Computed values

Formula & Space group & System & Theory & Work function [eV] \\
\hline
Rh2IrTe3 & #194 & (10-13) facet & r2SCAN+rVV10 & 4.65 \\
Re2C & P63/mmc & (10-11) surface & r²SCAN & 5.07 \\
Ca2TlIn & #225 & (111) facet & r²SCAN & 3.23 \\
Sr6Ge5N2 & #59 & (010) facet & r2SCAN+rVV10 & 3.18 \\
MgTaN2 & #166 & (10-14) facet & r²SCAN & 2.49 \\
PtSc6N4 & #139 & (112) facet & r²SCAN & 2.75 \\
LiMn3Ge2Te6 & #12 & (10-1) facet & r²SCAN & 4.76 \\
CsIn2SbAs & Pnma & (102) surface & r2SCAN+rVV10 & 3.06 \\